Simulation summary

* In$_2$AsSb in C222, No. 21: DFT (PBEsol) N(E) within ~0.2 eV of E$_F$ 0.399 states/eV per atom
* LiWO$_2$ in R$\bar{3}$m, No. 166: SCAN (remark: doubtful) mean carrier speed at the Fermi energy 8.614 10⁵ m/s